Computed values

Calculations on SrYAuTe3 (P2_1/m, No. 11) with HSE06 hybrid DFT yield a theoretical minimum direct band gap of 1.06 eV, a theoretical band gap with SOC of 0.78 eV and a theoretical lowest direct energy gap with spin–orbit effects of 0.98 eV.

Calculations on Li3Bi2PuSe6 (C2/m) with r2SCAN meta-GGA yield a Se 4p orbital occupancy per atom of 4.7 and an occupied Se 4p band centre relative to the VBM of -2.41 eV.